Simulation summary

At the rev-vdW-DF2//PBE0-D3(BJ) level, the gas-phase reaction Pt(CH3)3Cp → Pt(CH3)Cp + C2H6 (remark: the same calculation in ωB97M-V missed its lab check on main-group barriers) shows a ΔH‡ at 298 K for one step of 182.0 kJ/mol.
At the HSE06 hybrid DFT level, Co on Si's site in zinc-blende SiGe [F-43m] (an ordered alloy, net spin 1 μB at charge 0 and 2 μB at charge -1) (remark: may be a broken-symmetry spin state; the carrier changes its orbital on the way; from an extrapolated curve; such barriers missed their lab check, and real ones can be far lower) shows an Eb,n (classical, CC diagram, q = 0 before capture) of 1.63 eV.
According to HSE06 on r2SCAN geometries, a Ga atom (neighbours O at 1.83, 1.85, 1.85 and 1.87 Å; nearest metal In at 2.86 Å; 3.19 Å from the defect) at interstitial H (charge 0; as H on metal; nearest metals Zn at 1.7 Å, Zn at 1.8 Å, Ga at 3.1 Å, Ga at 3.2 Å and Zn at 3.7 Å) in amorphous In-Ga-Zn-O (In:Ga:Zn = 1:1:4) (remark: a learned potential made the glass; the structure isn't a minimum in HSE06; this method's Ga and In couplings were 30 to 70% too small in two measured radicals; the isotropic part lacks core polarization; this form is never the stable one in HSE06) has a Fermi contact term of the ⁶⁹Ga nucleus of -39.4 MHz, a principal ⁶⁹Ga hyperfine coupling constant of smallest magnitude of -37.2 MHz, an intermediate-magnitude principal value of the ⁶⁹Ga hyperfine tensor of -40.3 MHz and a largest-magnitude principal value of the ⁶⁹Ga hyperfine tensor of -40.6 MHz.
At the one-shot HSE06 on r2SCAN+rVV10 orbitals and geometries level, a freestanding (101)-oriented ZrO2 thin film 4 cation layers thick, cut from the ferroelectric orthorhombic Pca2_1 phase (polar c axis, F⁻ adsorption on the positive face and F-for-O substitution on the negative face, 1 of each per 37 Å² surface cell) (remark: this method missed its lab check; the k-mesh can miss a band edge) shows an ionization energy from the bulk VBM at the positive polar surface of 7.91 eV and a bulk-referenced ionization potential of the negatively polarized surface of 8.60 eV.
At the RPBE//rev-vdW-DF2 level, the surface reaction CH3CH2CH3* → CH3CH2CH2* + H* on the Si-terminated MnP-type RhSi(011) surface (axes b < a < c) (remark: not checked against measurements) shows a reaction energy with each species adsorbed separately of -0.13 eV.
At the r2SCAN meta-GGA level, substitutional Ag on the Ni site at the Σ3 (112)[1-10] symmetric tilt grain boundary of CsCl-type NiAl (Ni substitutional site, 1.3 Å off the boundary plane, 1 solute/0.80 nm²) (remark: not checked against measurements) shows a segregation energy E_seg (zero: solute substituting in bulk NiAl, negative: bound) of -0.35 eV.
According to HSE06 hybrid DFT, carbon incorporated on the oxygen sublattice (CO) in beta-Ga2O3 [C2/m] (charge +1, spin 1/2, on the O site with 3 Ga at a mean 1.87 Å, about Cs symmetry, nucleus: O with 4 Ga at 1.91 to 2.07 Å, 2.73 Å from the atom with the most spin, mean of 2 alike) (remark: this charge is never the stable one) has a smallest-magnitude principal value of the ¹⁷O hyperfine tensor of -3.70 MHz, a principal component of A(¹⁷O) with the second-largest magnitude of -3.85 MHz, a principal component of A(¹⁷O) with the largest absolute value of -18.3 MHz and a core-polarization contribution to the ¹⁷O isotropic hyperfine coupling constant of 3.84 MHz.
At the r2SCAN+rVV10 level, the reaction O-[C3H9Si]* + MoO2Cl2 → O-MoOCl2(O[C3H9Si])* at a full inhibitor layer of (dimethylamino)trimethylsilane (bound by SiMe3(NMe2) + H* → SiC3H9* + C2H7N; 2.5 per nm²) on OH-terminated amorphous HfO2 (6.7 OH nm⁻²) (cell footprint 1.19 nm²) (remark: not checked against measurements; one patch of a glass that a learned potential made) shows an adsorbed-product state energy with respect to the isolated reactants of -1.06 eV.
According to r2SCAN ΔSCF on r2SCAN+rVV10 geometries, a surface O atom (bonded to H and 2 Al, and to Zr of the adsorbate; donating 2 H bonds to O; 0.1 Å above the adsorbate-free surface's top heavy atom; one of 2 alike) beside the adsorbed product of the step O-H* + ZrCp(NMe2)3 → O-Zr(C5H5)(NMe2)2* + HNMe2 on hydroxyl-terminated α-Al2O3(0001) at a bridging OH coverage of 15.3 nm⁻² (coverage = 0.73/nm2) (remark: its lab check passed, but had no case like this; the product may have lower forms) has an O 1s BE (vs. E_vac of the adsorbate-free surface, one-point calibration to experiment) of 535.69 eV, an O 1s CLS relative to the substrate component of 1.45 eV, a ΔBE_initial(O 1s) vs. substrate peak of 1.13 eV and a relaxation contribution to the O 1s chemical shift with respect to the substrate peak of 0.32 eV.
At the HSE06 hybrid DFT level, interstitial oxygen in amorphous InGaZnO4 (at a site where it rests at charge 0 as a peroxide ion, with O bonded to Zn at 1.95 Å, Zn at 2.06 Å, and O bonded to Ga at 1.90 Å, In at 2.32 Å, Fermi level at the conduction band minimum, against ½O2) (remark: a learned potential made the glass; not checked against measurements, and a related check on crystals missed; one site in one model) shows an E^f (q = 0) of 0.68 eV and an E^f (q = -2) of -0.79 eV.
According to RPBE//rev-vdW-DF2, the surface reaction NH2N_ads → NHN_ads + H_ads on single-crystal Rh(211) (remark: not checked against measurements) has a reaction energy with each species adsorbed separately of -0.19 eV.
At the DD-PBE0 on HSE06 geometries level, hydrogen in an interstitial position next to a vacant indium site (H_{i}–Va_{In}) in bixbyite In2O3 (charge -1, spin 1/2, on the In site with 6 O at a mean 2.19 Å, about C1 symmetry, nucleus: In with 6 O at 2.13 to 2.26 Å, 4.77 Å from the atom with the most spin) (remark: this charge is never the stable one) shows a NQCC of ¹¹⁵In of -90.4 MHz and a spin-up minus spin-down electron count in the atom's Voronoi cell of 0.001 electrons.
At the DFT (PBEsol) level, a lone W adatom on the Ni-alloyed Mo(110) surface, with Ni in 25% of top-layer sites (remark: the same calculation in r2SCAN+rVV10 missed its lab check on metal adatoms; the added element's arrangement is assumed) shows an Ead, free-atom reference (negative for exothermic adsorption) of -7.604 eV.
At the r2SCAN meta-GGA level, cobalt incorporated on the platinum sublattice (CoPt) in PtSi [Pnma] (remark: not checked against measurements; the crystal distorts easily, so it may depend on the cell) shows a formation energy relative to the most stable Co site in the extreme Pt-rich limit, where a native defect has zero formation energy of 0.00 eV, a formation energy relative to the most stable Co site in the extreme Si-rich limit, where a native defect has zero formation energy of 0.00 eV and a formation energy above that of the most favorable Co site, for chemical potentials at the middle of their allowed range of 0.00 eV.
At the HSE06 on r2SCAN geometries level, a Zn atom (bonded to 4 O; 3.32 Å from the defect) at an O vacancy (charge 0; the missing O was bonded to 2 In and 3 Zn; nearest metals Zn at 1.7 Å, In at 2.0 Å, Zn at 2.2 Å, Zn at 2.6 Å and In at 2.6 Å) in amorphous indium zinc oxide with an atomic In:Zn ratio of 1:1 (remark: such values missed their lab check; a learned potential made the glass) shows a nuclear quadrupole coupling constant C_Q of ⁶⁷Zn of 16.2 MHz.
At the RPBE-D3//r2SCAN+rVV10 level, atomic Cl adsorbed on bare α-quartz SiO2(0001), closed by siloxane bridges (coverage 0.70 per nm²) (remark: not checked against measurements) shows an E_ads (negative for stable adsorption) of -0.21 eV and an adsorption energy referenced to half a gas-phase Cl2 molecule of 1.09 eV.
According to rev-vdW-DF2, the reaction Ta(HBr)(NH)Br* → Ta(NH)Br* + HBr* on N-terminated ε-TaN(10-11) (remark: this method missed its lab check; the saddle is mainly another motion than the bond's breaking; further bonds break past the saddle) has a barrier height from the adsorbed reactant to the transition state of 0.41 eV.
According to transition-state theory on ωB97M(2)//PBE0-D3(BJ), the gas-phase reaction As(NEt2)3 → As(NHEt)(NEt2)2 + C2H4 (remark: not checked against measurements) has a log10 of the high-pressure-limit unimolecular rate constant k∞ in s⁻¹ at 200 °C of -16.3, a log10 of the high-pressure-limit unimolecular rate constant k∞ in s⁻¹ at 300 °C of -11.1 and a log10 of the high-pressure-limit unimolecular rate constant k∞ in s⁻¹ at 400 °C of -7.4.
At the LAK on r2SCAN geometries level, an H atom (of a hydroxyl; nearest O at 0.989 and 1.78 Å; its O has Zn at 1.98 Å (which has 4 O), Zn at 2.05 Å (4 O), Zn at 2.06 Å (4 O)) at interstitial H (charge +1; as a hydroxyl; nearest metals Zn at 2.3 Å, Zn at 2.4 Å, Zn at 2.8 Å, In at 2.9 Å and Zn at 2.9 Å) in amorphous In-Ga-Zn-O (In:Ga:Zn = 4:2:3) (remark: such values missed their lab check, which had only other elements; a learned potential made the glass) shows a ²H quadrupole coupling constant C_Q of 0.220 MHz and an asymmetry ηQ of the quadrupole coupling tensor of 0.05.
At the rev-vdW-DF2 level, the reaction Al(EtCp)(CH3)* → Al(EtCp)* + CH3* on Al/Ir-terminated IrAl(110) (remark: this method puts whole depositions too far uphill) shows a reaction energy with each species adsorbed separately of 0.39 eV.
At the CCSD(T)//ωB97X-D3(BJ) level, gaseous TeEtCl (name: chloro(ethyl)tellurium) (remark: not checked against measurements) shows a VIE of 8.28 eV, an IE_ad of 8.24 eV, an electron affinity (vertical) of 0.37 eV, an adiabatic electron affinity of 1.45 eV and a vertical electron detachment energy of the anion of 2.44 eV.
According to r2SCAN + T-matrix and Boltzmann transport, scandium on a lattice site (ScC) in diamond (C) (q = +1, no scattering by free electrons or holes) (remark: this method missed its lab check on dopants that give free carriers; rough, as it's largely extrapolated to long waves; rough, as its electronic state depends on the k-points) has a kL (300 K, defect conc. 1e21 cm⁻³) of 138 W/mK.
According to rev-vdW-DF2//r2SCAN+rVV10, the reaction HfCl4 → HfCl3* + Cl* on hydroxyl-covered wurtzite ZnO(0001) (bridging OH coverage 5.6 nm⁻²) (cell footprint 1.08 nm²) (remark: not checked against measurements; the polar slab has an unscreened field) has an adsorbed-product state energy with respect to the isolated reactants of -3.07 eV.
At the r2SCAN meta-GGA level, tetragonal WSi2(110)/TiN(111) CSL heterointerface (Ti-terminated TiN) with interstitial O (A = 0.71 nm² per solute, coincidence lattice of 4:9 surface meshes, azimuthal rotation 0.2°, TiN strained by 1.2% and 0.4%) (remark: not checked against measurements; an idealized interface, with no sites tried inside the TiN) shows a most negative segregation energy from an interstitial site in bulk WSi2 (negative if segregation is favoured) of -4.12 eV.
At the ωB97M-V//ωB97X-D3(BJ) level, the gas-phase dissociation Sc(MeCp)⁺ → Sc⁺ + MeCp (remark: not checked against measurements) shows a dissociation energy at 0 K of 4.52 eV.
At the r2SCAN+rVV10//rev-vdW-DF2 level, CuH [P6_3mc] (remark: not checked against measurements) shows a Gibbs energy of formation, harmonic approximation, 200 °C, H2 pressure 1 bar, from solid Cu of 0.239 eV atom⁻¹, a Gibbs energy of formation, harmonic approximation, 300 °C, H2 pressure 1 bar, from solid Cu of 0.266 eV atom⁻¹ and a Gibbs energy of formation, harmonic approximation, 400 °C, H2 pressure 1 bar, from solid Cu of 0.294 eV atom⁻¹.
At the rev-vdW-DF2 level, the reaction Zn(C2H5)F* → Zn(C2H5)* + F* on Ru(0001) (remark: this method missed its lab check) shows a barrier height from the adsorbed reactant to the transition state of 0.10 eV and an ETS relative to the gas-phase reactant of -1.37 eV.
At the HSE06 on r2SCAN geometries level, copper diffusion via vacancies in TaC [Fm-3m] (replacing carbon, with a carbon-site vacancy as its partner) (remark: not checked against measurements; a hybrid on so coarse a k-mesh is unreliable in a metal; activation energies built on it missed their lab check) shows a migration barrier in all three dimensions of 2.90 eV.
According to PBEsol + harmonic transition-state theory on rescaled r2SCAN geometries and vibrations, F migration by the interstitial mechanism in Ir [Fm-3m] (under 1 bar each of HF and H2, as if the solution stayed dilute and no compound formed) (remark: not checked against measurements) has a log₁₀ of the permeability Φ (atoms m⁻¹ s⁻¹) at 100 °C of -98.5, a log₁₀ of the permeability Φ (atoms m⁻¹ s⁻¹) at 400 °C of -46.5 and a log₁₀ of the permeability Φ (atoms m⁻¹ s⁻¹) at 800 °C of -22.4.
At the optB86b-vdW on r2SCAN geometries level, Li migration by the vacancy mechanism in TiSi2 [Fddd] (on Si's site, paired with a vacancy of Si, axes a < b < c) (remark: the same calculation in r2SCAN missed its lab check) shows an Ea for diffusion at constant cv of 0.56 eV.
At the PBE0-D3(BJ)//ωB97X-D3(BJ) level, the gas-phase dissociative ionization e⁻ + SiMe2Br2 → SiMe2Br + Br⁺ + 2 e⁻ (remark: not checked against measurements) shows a reaction threshold energy from thermochemistry at 0 K of 15.82 eV.
According to r2SCAN ΔSCF, an O atom (neighbours Ga at 1.90 Å (which has 4 O), In at 2.15 Å (5 O), In at 2.26 Å (5 O), In at 2.30 Å (6 O); 3.95 Å from the defect) at an O vacancy holding one H (charge +1; as H on metal; the missing O was bonded to 2 In, 1 Ga and 1 Zn; nearest metals In at 2.1 Å, Ga at 2.1 Å, In at 2.2 Å, Zn at 2.4 Å and Zn at 3.4 Å) in amorphous In-Ga-Zn oxide (In:Ga:Zn = 4:1:1) (remark: not checked against measurements; a learned potential made the glass; without the cell's charged background, about 0.2 eV higher per unit of positive charge) has an O 1s chemical shift in binding energy, referenced to the average of all O sites in the defect-free film of 0.67 eV.